Calculated properties

Calculations on Rb₂Li₄Ac₂Bi₃Sb [Cm] with SevenNet-l3i5 (machine-learned potential) yield a G_VRH of 8.13 GPa, an aggregate Young's modulus Y (VRH) of 20.89 GPa, a highest zone-center phonon frequency of the computed cell of 296.2 cm⁻¹, a ΔE_mix vs. P3̄m1 RbLi₂AcBi₂ and P3̄m1 RbLi₂AcSb₂ of -1.676 meV atom⁻¹, a ν_H of 0.284 and a longitudinal wave speed c_L in a polycrystal of 2.201 km/s.
With SevenNet-0 (machine-learned potential), we obtain for BeHg₃S₄ [P4̄3m] a G_VRH of 20.48 GPa, an aggregate Young's modulus Y (VRH) of 54.51 GPa, an elastic tensor component C11 of 71.11 GPa, an elastic tensor component C12 of 44.82 GPa, an elastic tensor component C44 of 27.58 GPa and a highest zone-center phonon frequency of the computed cell of 455.9 cm⁻¹.
Calculations on FeCo₄Pd₆Cu [Pmm2] with EAM (force field) yield a G_VRH of 58.15 GPa, an aggregate Young's modulus Y (VRH) of 157.7 GPa, a highest zone-center phonon frequency of the computed cell of 254.4 cm⁻¹, a ν_H of 0.356, a longitudinal wave speed c_L in a polycrystal of 5.002 km/s and a polycrystalline transverse sound velocity of 2.366 km/s.
Calculations on Mg₅In₂Ga [I4/mmm] with PET-OMAD-S (machine-learned potential) yield a G_VRH of 18.11 GPa, an aggregate Young's modulus Y (VRH) of 47.46 GPa, an elastic tensor component C11 of 62.52 GPa, an elastic tensor component C12 of 28.49 GPa, an elastic tensor component C13 of 33.49 GPa and an elastic tensor component C33 of 58.82 GPa.
Calculations on NiWO4 [P21/c] with PET-OMat-S (machine-learned potential) yield a G_VRH of 85.52 GPa, an aggregate Young's modulus Y (VRH) of 218.1 GPa, a ν_H of 0.275, a longitudinal wave speed c_L in a polycrystal of 6.091 km/s, a polycrystalline transverse sound velocity of 3.393 km/s and a θ_D from elastic constants of 499.5 K.
With MACE-MPA-0 (machine-learned potential), we obtain for PdCu₄Zn₅ [P4/mmm] a G_VRH of 34.16 GPa, an aggregate Young's modulus Y (VRH) of 93.21 GPa, an elastic tensor component C11 of 124.3 GPa, an elastic tensor component C12 of 110.9 GPa, an elastic tensor component C13 of 107.8 GPa and an elastic tensor component C33 of 128.6 GPa.
Calculations on TaNbAs2 [Pc] with DFT-r2SCAN yield a G_VRH of 100.5 GPa, an aggregate Young's modulus Y (VRH) of 254.1 GPa, a ν_H of 0.264, a longitudinal wave speed c_L in a polycrystal of 5.577 km/s, a polycrystalline transverse sound velocity of 3.159 km/s and a θ_D from elastic constants of 403.1 K.
Calculations on InGa₂AlP₂As₂ [Fmm2] with DFT-r2SCAN yield a G_VRH of 44.85 GPa, an aggregate Young's modulus Y (VRH) of 112.4 GPa, a ΔE_mix vs. Fmm2 Ga₃AlP₂As₂ and Fmm2 In₃AlP₂As₂ of 10.48 meV atom⁻¹, a ν_H of 0.253, an empirical Vickers hardness estimate of 6.772 GPa and a longitudinal wave speed c_L in a polycrystal of 5.498 km/s.
Calculations on CuFeCoGe2 [Pmma] with DFT-r2SCAN (remark: doubtful: the cells may be in different spin or electronic states, so their differences needn't come from the stated change) yield a G_VRH of 100.6 GPa and an aggregate Young's modulus Y (VRH) of 255.9 GPa.
With rVV10, we obtain for MgCdS₂ [P4̄m2] a G_VRH of 17.51 GPa, an aggregate Young's modulus Y (VRH) of 47.59 GPa, a ΔE_mix vs. F4̄3m CdS and F4̄3m MgS of 1.073 meV atom⁻¹, a ν_H of 0.359, a longitudinal wave speed c_L in a polycrystal of 4.832 km/s and a polycrystalline transverse sound velocity of 2.265 km/s.
With MACE-MPA-0 (machine-learned potential), we obtain for La₃Ir₇Rh₂ [R3̄m] a G_VRH of 54.82 GPa, an aggregate Young's modulus Y (VRH) of 149.3 GPa, a ν_H of 0.362, a longitudinal wave speed c_L in a polycrystal of 4.176 km/s, a polycrystalline transverse sound velocity of 1.943 km/s and a θ_D from elastic constants of 245.2 K.
With PET-OMat-S (machine-learned potential), we obtain for SrIrCoB₂ [I4̄m2] a G_VRH of 62.63 GPa, an aggregate Young's modulus Y (VRH) of 155.6 GPa, an elastic tensor component C11 of 254.5 GPa, an elastic tensor component C12 of 89.57 GPa, an elastic tensor component C13 of 28.89 GPa and an elastic tensor component C33 of 151.1 GPa.
With MACE-MPA-0 (machine-learned potential), we obtain for HfTiNbN₃ [P3m1] a G_VRH of 124.7 GPa, an aggregate Young's modulus Y (VRH) of 324.2 GPa, an elastic tensor component C11 of 433.0 GPa, an elastic tensor component C12 of 178.9 GPa, an elastic tensor component C13 of 208.2 GPa and an elastic tensor component C33 of 373.1 GPa.
Calculations on CaLa2RhS2O4 [P-1] with SevenNet-0 (machine-learned potential) yield a G_VRH of 35.59 GPa, an aggregate Young's modulus Y (VRH) of 92.75 GPa, a highest zone-center phonon frequency of the computed cell of 486.1 cm⁻¹, a ν_H of 0.303, a longitudinal wave speed c_L in a polycrystal of 4.881 km/s and a polycrystalline transverse sound velocity of 2.594 km/s.
Calculations on HfTi₂V₂N₅ [I4/mmm] with MACE-MPA-0 (machine-learned potential) yield a G_VRH of 127.1 GPa, an aggregate Young's modulus Y (VRH) of 326.5 GPa, an elastic tensor component C11 of 462.7 GPa, an elastic tensor component C12 of 208.8 GPa, an elastic tensor component C13 of 142.6 GPa and an elastic tensor component C33 of 384.3 GPa.
With DFT-PBEsol, we obtain for InAlGa2As2Sb2 [Cm] a G_VRH of 30.07 GPa, an aggregate Young's modulus Y (VRH) of 76.56 GPa, a highest zone-center phonon frequency of the computed cell of 326.3 cm⁻¹, a ΔE_mix vs. Cm InAl₃As₂Sb₂ and Cm InGa₃As₂Sb₂ of -7.083 meV atom⁻¹, a ν_H of 0.273 and an empirical Vickers hardness estimate of 4.541 GPa.
With PET-OMat-S (machine-learned potential), we obtain for MgAgBi [F4̄3m] a G_VRH of 15.02 GPa, an aggregate Young's modulus Y (VRH) of 40.97 GPa, an elastic tensor component C11 of 63.51 GPa, an elastic tensor component C12 of 43.35 GPa, an elastic tensor component C44 of 19.63 GPa and a ν_H of 0.364.
With PET-OMAD-S (machine-learned potential), we obtain for TiHfZr₇ [P6̄m2] a G_VRH of 38.05 GPa, an aggregate Young's modulus Y (VRH) of 101.0 GPa, a highest zone-center phonon frequency of the computed cell of 180.8 cm⁻¹, a ΔE_mix vs. P6/mmm TiZr₈ and P6/mmm TiHf₈ of -10.23 meV atom⁻¹, a ν_H of 0.326 and a longitudinal wave speed c_L in a polycrystal of 4.454 km/s.
With SevenNet-0 (machine-learned potential), we obtain for ScPtIn₂ [I4/mmm] (remark: doubtful: it relaxed to a cell whose proportions differ from the given one's by over 8%) a G_VRH of 17.46 GPa, an aggregate Young's modulus Y (VRH) of 48.44 GPa, an elastic tensor component C11 of 95.96 GPa, an elastic tensor component C12 of 49.36 GPa, an elastic tensor component C13 of 61.84 GPa and an elastic tensor component C33 of 113.6 GPa.
With PET-OMat-S (machine-learned potential), we obtain for MnNi₅Zn₆ [Immm] a G_VRH of 54.44 GPa, an aggregate Young's modulus Y (VRH) of 143.7 GPa, a ν_H of 0.320, a longitudinal wave speed c_L in a polycrystal of 4.973 km/s, a polycrystalline transverse sound velocity of 2.558 km/s and a θ_D from elastic constants of 369.3 K.
With MACE-MPA-0 (machine-learned potential), we obtain for Ru7Co [P-6m2] a G_VRH of 192.1 GPa, an aggregate Young's modulus Y (VRH) of 480.7 GPa, an elastic tensor component C11 of 619.6 GPa, an elastic tensor component C12 of 186.0 GPa, an elastic tensor component C13 of 176.6 GPa and an elastic tensor component C33 of 579.3 GPa.
Calculations on SiGe₂ [C222₁] with GFN1-xTB (tight binding) yield a G_VRH of 38.73 GPa, an aggregate Young's modulus Y (VRH) of 95.58 GPa, a ν_H of 0.234, an empirical Vickers hardness estimate of 5.848 GPa, a longitudinal wave speed c_L in a polycrystal of 5.015 km/s and a polycrystalline transverse sound velocity of 2.955 km/s.
With DFT-r2SCAN, we obtain for Hf₄Ir₃RhAs₄ [P4̄3m] a G_VRH of 64.50 GPa, an aggregate Young's modulus Y (VRH) of 172.2 GPa, a ΔE_mix vs. F4̄3m HfRhAs and F4̄3m HfIrAs of 0.548 meV atom⁻¹, a ν_H of 0.335, a longitudinal wave speed c_L in a polycrystal of 4.552 km/s and a polycrystalline transverse sound velocity of 2.269 km/s.
Calculations on In₄Al₄As₅Sb₃ [Cm] with PET-OMAD-S (machine-learned potential) yield a G_VRH of 25.54 GPa, an aggregate Young's modulus Y (VRH) of 66.01 GPa, a ν_H of 0.292 and an empirical Vickers hardness estimate of 3.856 GPa.